Simulation summary

| Compound | Method | Remark | ΔE_diss(0 K) [eV] |
|---|---|---|---|
| gas-phase dissociation TaCl3(OiPr)2 → TaCl2(OiPr)2 + Cl | PBE0-D3(BJ)//ωB97X-D3(BJ) | not checked against measurements | 4.20 |